First-principles data

r²SCAN run on Y5GaSe4 in I4/m finished: resistivity ρ_a at T = 300 K = 30 micro-ohm cm, c-axis resistivity at 300 K = 24 micro-ohm cm
r²SCAN run on barium molybdenum oxide (Ba2MoO5) in Pna21 finished: isochoric specific heat capacity (298 K) = 0.357 J/(g K)